Computed values

CuCr2O4 in I41/amd by r2SCAN+U, with HSE06's ε∞ -> wavenumber of the highest vibrational mode at the Brillouin zone center with TO–LO splitting 680 cm-1, zero-frequency birefringence 5.291
Th2PtAs2 (thorium platinum arsenide) in P63/mmc by rev-vdW-DF2 -> formation energy -1.32 eV per atom
Y2GeAs (010) surface in Cmcm by DFT (r2SCAN) -> E_vac − EF 3.84 eV
ZrGeSi in Cmcm by DFT (r2SCAN) -> formation energy -0.63 eV per atom
Ti6C2N in C2/m by DFT (r2SCAN) -> formation energy -0.95 eV per atom
baddeleyite-type LuOF by DFT (r2SCAN) -> formation energy -4.15 eV per atom
PbTaS2 (lead tantalum sulfide) in P63/mmc by Meep, on r2SCAN -> wire grid polarizer contrast ratio at 248 nm 43.4 dB, optical transmission through the wire-grid polarizer (WGP) at 248 nm 43 %
Mn-Fe-Ga compound MnFe3Ga2 in C2/c by DFT (r2SCAN) -> modulus of rigidity 63 GPa, E 164 GPa